{"compound": "H_i point defect near the interface of a-HfO2 on a-In2O3", "system": "3.4 Å into the amorphous HfO2 from interface 1, bonded to 1 O at charge +1, bonded to 2 Hf at charge -1", "method": "r²SCAN", "remark": "one site in one model; one charge is only metastable; not converged with the cell's size; its depth differs with its charge; the same calculation in HSE06 missed its lab check", "+1/-1 CTL referenced to the VBM of amorphous In2O3 [eV]": 2.69}